GGA-PBEsol predicts that a (1 1 0)-oriented surface of FeCu (#123) (7.0 Å thick) has a surface energy γ of 2.2 J/m^2.
rSCAN predicts that a neutral Sc-on-In antisite in Sc2InN3 (Immm) (30-atom cell, from the pure elements) (remark: doubtful: it includes the strain energy of another functional's geometry) has a formation energy E_f of -4.7 eV.
PET-OMAD-S (machine-learned potential) predicts that a neutral Se antisite on the Ta site in WTaS₂Se₂ (#156) (supercell size: 24 atoms, reference: pure elements) (remark: doubtful: it includes the strain energy of another functional's geometry) has a formation energy E_f of 4.6 eV.
GGA-PBEsol predicts that a (0 1 0)-oriented surface of TiWSi₄ (#38) (8.4 Å thick) has a ⟨d_NN⟩ of 2.524 angstrom, a separation of the film's two opposite outermost atomic planes of 7.179 angstrom and a shortest interatomic distance d_min of 2.447 angstrom.